Simulation summary

We ran HSE06 on a (110)-cut slab of Ag1 Pt1 Sc1 Zn1 (roughly 9 Å in thickness, outermost Ag sites occupied by Au) and found that its calculated bandgap is 0.0 eV.